Computed values

According to r2SCAN, ordered Sc0.25In0.25Ga0.5N (space group P3m1) (under 3 GPa) has a minimum optical phonon frequency ω_min at the Γ point (imaginary modes negative) of 76.82 cm⁻¹, a direction-averaged lattice contribution to the thermal conductivity at 300 K of 52.84 W m-1 K-1, a phonon thermal conductivity κ_ph in the plane normal to c at 300 K of 65.31 W m-1 K-1, a lattice thermal conductivity κ_L along c at 300 K of 27.89 W m-1 K-1 and an average lattice thermal conductivity of the isotopically pure crystal at 300 K of 55.11 W m-1 K-1.
At the SevenNet-l3i5 (machine-learned potential) level, Al2C3N6 (space group R-3c) shows a minimum optical phonon frequency ω_min at the Γ point (imaginary modes negative) of 107.8 cm⁻¹.
According to PBEsol, IrRhCuGa (space group F-43m) has a minimum optical phonon frequency ω_min at the Γ point (imaginary modes negative) of 147.2 cm⁻¹.
At the PBEsol level, ordered Mg0.4Cd0.6S (space group R-3m) (under biaxial strain of +1% in the (10-10) plane) shows a minimum optical phonon frequency ω_min at the Γ point (imaginary modes negative) of 49.46 cm⁻¹.